Computed values

Ga2SeS (P3m1), Cd substituting for Ga (site 4 of 4), 1 in 16 by HSE06 (remark: doubtful) => cell spin magnetic moment 0.500 μ_B, highest spin moment of any atom 0.077 μ_B
CoNi4Si10 (Immm), neutral Ni monovacancy (site 1 of 2), simulation box of 30 atoms by r²SCAN+rVV10 => near-Fermi-level density of states (DOS, window half-width ≈ 0.4 eV) 0.228 states/eV per atom
Sr3CdIn2Al6Sb3 (P31m) by PBEsol => ρ 4.572 g/cc, nearest-neighbor distance averaged over all atoms 2.796 Å, a-axis length 7.734 Å, c 7.938 Å, avg. distance from In to its 4 NNs 2.701 Å, avg. distance from Cd to its 4 NNs 2.633 Å
W3MoN4 (P-6m2), O substituting for N (next to 6 W), 1 in 12 by PBE => ΔE_sub -0.34 eV
Sb2Se2Te (R3m), substitutional P impurity at the Te site, biaxial ε∥ = +3% on (0001), doping level 1/7 by PBE+D3(BJ) => a-axis length 4.230 Å, c 27.42 Å, mean dopant–neighbour distance over the 3 closest atoms 2.650 Å, relative change in mean atomic volume -1.643 %
Ta6CN2 (P-31m), substitutional O impurity at the N site, substitution level 1/6 by PBEsol (remark: doubtful: it includes the strain energy of another functional's geometry) => ΔE_sub -0.07 eV
RuNiSi2 (P2_1) by MACE-MPA-0+D3(BJ) (machine-learned potential) => lowest optical-branch frequency at the BZ center (negative for an imaginary mode) 130.2 cm-1
Ti2HfCN2 (Imm2), (010) surface, 4.3 Å film by PBEsol => electron work function 2.81 eV
Mo4S3Se5 (P3m1), N substituting for S (site 1 of 3), 1 in 9 by PBE+D3(BJ) => computed HOMO-LUMO gap 0.000 eV
CuSnO2 (P4mm) by LDA => mean atomic volume 14.6 Å³ per atom
D022 TiAl3 (I4/mmm), (100) surface, 9.6 Å film by PBE => electron work function 4.33 eV
ZrSn3Se8 (P-3m1), substitutional S impurity at the Se site (next to 3 Sn), substitution level 1/24 by PET-OMAD-S+D3(BJ) (machine-learned potential) => ΔE_sub -0.30 eV
C11b NbSi2 (001), 4.1 Å thick film by r²SCAN (remark: doubtful: it includes the strain energy of another functional's geometry) => γ_surf 1.96 J/m^2
BaTiO3 (Pm), neutral O monovacancy (next to 2 Ti), simulation box of 30 atoms by HSE06 (remark: doubtful: the cells may differ in a second way, such as a distortion that only some of them made, so their differences needn't come from the stated change) => computed widest gap in the density of states around EF 2.731 eV [measured: BaTiO3 (P4mm): band gap 3.3 eV (n-type)]
As2Sb2Br5ClI6, two-dimensional (2D) nanosheet by PBE0@PBE (remark: doubtful) => ionization potential (IP) 7.72 eV
InGaO3 (R32) by PBEsol => ρ 6.886 g/cc, nearest-neighbor distance averaged over all atoms 2.031 Å, a-axis length 5.284 Å, c 13.92 Å, avg. distance from Ga to its 6 NNs 2.028 Å
PbHgSe2 (R3m) by PBEsol+D3 => electron band mass 0.37 m_e
AgCd2AlTe4 (Amm2), substitutional Fe impurity at the Cd site (site 2 of 2), dopant: Fe, 12.5% by r²SCAN => cell spin magnetic moment 4 μ_B, highest spin moment of any atom 3.388 μ_B
RuNi (10-10) (R-3m), 3.7 Å thick film by SevenNet-0 (machine-learned potential) => γ_surf 2.14 J/m^2
α-SnO (P4/nmm), sheet, 1 layer by PBE+D3 => ionization potential (IP) 5.20 eV [measured: SnO (P4/nmm): ionisation energy 4.65 eV (film, p-type, measured in air, photoelectron spectroscopy in air)]
GaAl2PAs2 (11-20) (P3m1), 7.9 Å thick film by SCAN => computed band gap 1.41 eV
orthorhombic BaCl2 (001) (Pnma), 18.7 Å thick film by PBEsol+D3 => ionization potential (IP) 6.76 eV
rock-salt PbSe (001) (Fm-3m), 15.4 Å thick film by PBEsol => nearest-neighbor distance averaged over all atoms 2.933 Å, slab thickness d between the centres of the outermost atoms 12.08 Å, shortest interatomic distance d_min 2.883 Å
NbN, (10-10) slab, thickness ≈ 8 Å, Zr substituted for the outermost Nb by PBE => electron work function 3.56 eV